Calculated properties

Compound  Case  Method  Remark  log10 of the net rate per site in s⁻¹ at 150 °C, for this reaction in the absence of competing ones  log10 of the net rate per site in s⁻¹ at 250 °C, for this reaction in the absence of competing ones  log10 of the net rate per site in s⁻¹ at 350 °C, for this reaction in the absence of competing ones  log10 of the net rate per site in s⁻¹ at 450 °C, for this reaction in the absence of competing ones
a-HfO$_{2}$ (6.7 OH/nm²)  reaction MoOCl4 → MoOCl4* (in which the surface's O-H bond parts), 1.19 nm² slab cell, gas phase at 10 Pa  transition-state theory on optB88-vdW//r2SCAN+rVV10  r2SCAN+rVV10 missed its lab check on sticking probabilities; a structure isn't fully relaxed; includes a rearrangement of the surface; its electronic state is in doubt; one patch of a glass that a learned potential made; other bonds change too; with estimated vibrations  -7.9  -4.1  -1.5  -0.5